Simulation summary

[r²SCAN+rVV10] Cs₂BiGaBr₆ (space group Fm-3m, No. 225): magnetic moment = 0.0 μB per atom
[vdW-DF3-opt2] InSnTe (space group R-3m, No. 166): magnetic moment = 0.0 μB per atom
[DFT (PBEsol)] MgRh₂Cd (space group Fm-3m, No. 225): magnetic moment = 0.0 μB per atom
[DFT (r2SCAN)] AgPbMgF₅ (space group Pm, No. 6): magnetic moment = 0.0 μB per atom
[r²SCAN+rVV10] CsCuCdS₂ (space group P3m1, No. 156): magnetic moment = 0.0 μB per atom
[DFT (r2SCAN)] BaMgGe (space group P4/nmm, No. 129): magnetic moment = 0.0 μB per atom
[DFT (r2SCAN)] Sr2Cu2Ga (space group R-3m): magnetic moment = 0.0 μB per atom
[DFT (r2SCAN)] LaIn2Sn (space group P4/mmm): magnetic moment = 0.0 μB per atom
[DFT (r2SCAN)] hilgardite-1A (Ca2B5O9Cl·H2O) (space group P1): magnetic moment = 0.0 μB per atom
[r²SCAN+rVV10] CsNbCl₆ (space group R-3, No. 148): magnetic moment = 0.0 μB per atom
[r²SCAN+rVV10] KCrMoS₄ (space group Pm, No. 6): magnetic moment = 0.0 μB per atom
[r²SCAN+rVV10] Cs4Br9Cl3 (space group Pm): magnetic moment = 0.0 μB per atom